Computed values

compound & system & functional & remark & result \\
\hline
threefold-coordinated Si atom (O_3≡Si•) near the interface of SiO2 on Si(001) (model 2) & 2.6 Å into the amorphous SiO2 from interface 1, total charge 0, reaction: Si-H + H′2 → Si-H′ + HH′ & RPBE + transition-state theory with a kT/h prefactor & one path at one site in one model; the same calculation in HSE06 missed its lab check & common logarithm of the forward rate coefficient in s⁻¹, with zero-point correction, at 125 °C -24.5; common logarithm of the forward rate coefficient in s⁻¹, with zero-point correction, at 400 °C -9.0; log10 of the ZPE-corrected reverse rate constant in s⁻¹ at 125 °C -22.4; log10 of the ZPE-corrected reverse rate constant in s⁻¹ at 400 °C -7.8 \\
O vacancy in the near-interface region of SiO2 on polar-face 4H-SiC & 5.2 Å into the amorphous SiO2 from interface 1, the Si face, (0001), of 4H-SiC against SiO2, total charge 0, reaction: Si-Si + H2O → Si-OH + H-Si & RPBE + transition-state theory with a kT/h prefactor & one path at one site in one model; not checked against measurements & common logarithm of the forward rate coefficient in s⁻¹, with zero-point correction, at 125 °C -4.0; common logarithm of the forward rate coefficient in s⁻¹, with zero-point correction, at 400 °C 3.2; log10 of the ZPE-corrected reverse rate constant in s⁻¹ at 125 °C -21.8; log10 of the ZPE-corrected reverse rate constant in s⁻¹ at 400 °C -7.4 \\
SiO2/Si0.75Ge0.25(110) strained to Si & Si dangling bond (backed by three Si, a centre of the Pb family) near the interface, 0.7 Å into the Si0.75Ge0.25 from interface 2, total charge 0, reaction: Si-H → bare Si + H in a nearby bond & HSE06 + transition-state theory with a kT/h prefactor & one path at one site in one model; this method missed its lab check & common logarithm of the forward rate coefficient in s⁻¹, with zero-point correction, at 125 °C -21.0; common logarithm of the forward rate coefficient in s⁻¹, with zero-point correction, at 400 °C -6.9; log10 of the ZPE-corrected reverse rate constant in s⁻¹ at 125 °C 4.6; log10 of the ZPE-corrected reverse rate constant in s⁻¹ at 400 °C 8.2 \\
oxygen vacancy (V_O) close to the interface between amorphous SiO2 and amorphous InGaZnO4 (model 2) & 2.3 Å into the amorphous InGaZnO4 from interface 1, total charge +2, reaction: H in the O vacancy + H on a nearby anion → the vacancy + H2 & HISS + transition-state theory with a kT/h prefactor & one path at one site in one model; an end point may not be fully relaxed; may include a change elsewhere in the stack; the path dips below its start; the reactants have a lower arrangement; no saddle lies above both ends; not checked against measurements & common logarithm of the forward rate coefficient in s⁻¹, with zero-point correction, at 125 °C -3.6; common logarithm of the forward rate coefficient in s⁻¹, with zero-point correction, at 400 °C 3.4 \\